iron diarsenide (No. 58) by DFT (PBEsol) (remark: doubtful: the gap is so narrow that the bands may be inverted) => mean electron effective mass 1.43 m_e
SiSe2 (P41212) by DFT (PBEsol) => elastic constant C13 15.23 GPa, elastic constant C33 27.84 GPa, elastic constant C44 27.15 GPa, Poisson's ratio (Hill average) 0.201, longitudinal speed of sound in a polycrystal 3.283 km/s, transverse speed of sound in a polycrystal 2.009 km/s
Nb-In compound NbIn (No. 141), keeping the NbAl lattice by DFT (PBEsol) => mean distance to the nearest neighbour 2.764 Å, mean distance from the In site to its 12 nearest neighbours 2.864 Å
TaWMoC2 (tantalum tungsten molybdenum carbide) (No. 160) by PET-MAD-S 1.6 (machine-learned potential) => bulk modulus 268 GPa